First-principles data

ordered Ta₂.₅Nb₂.₅Mo (C2/m) was studied in r²SCAN, where its EFG V_zz (Mo) equals -0.99 ×10²¹ V/m², its asymmetry parameter η of the Mo EFG tensor equals 0.51, its absolute value of eQV_zz/h at the molybdenum nucleus equals 0.525 MHz and its maximum molybdenum nuclear quadrupole resonance (NQR) frequency equals 0.150 MHz.

Within r²SCAN, the Mg-Mn-Sn compound MgMnSn (Pnma) is found to have an EFG V_zz (Mg) of -0.49 ×10²¹ V/m², an asymmetry parameter η of the Mg EFG tensor of 0.64, an absolute value of eQV_zz/h at the magnesium nucleus of 2.37 MHz, a maximum magnesium nuclear quadrupole resonance (NQR) frequency of 0.664 MHz, an EFG V_zz (Mn) of -1.19 ×10²¹ V/m² and an asymmetry parameter η of the Mn EFG tensor of 0.84.